Computed values

MgHg₃SSe₂Te in Cm, (100) plane strained biaxially by +2.4% | DFT-r2SCAN | total energy per atom referenced to zero strain 8.270 meV atom⁻¹ | mean in-plane normal stress in the tension-positive convention 1.872 GPa
SiN₂ in Pa-3, [111] axis strained uniaxially by -2% | SevenNet-l3i5 (machine-learned potential) | total energy per atom referenced to zero strain 5.966 meV atom⁻¹ | longitudinal stress in uniaxial tension (+) or compression (−) -12.57 GPa